DFT results

With HSE06 (partly with r2SCAN force constants) + T-matrix and Boltzmann transport, we obtain for a tungsten-on-silicon substitution (W$_{Si}$) in 3C-carborundum (1E20 defects/cc, defect charge +2, free-carrier scattering off) (remark: the same calculation in r2SCAN missed its lab check on dopants that give free carriers; from a small supercell, whose images affect the defect strongly) a lattice thermal conductivity at 300 K (with only the defect's mass change) of 181 W/(m K).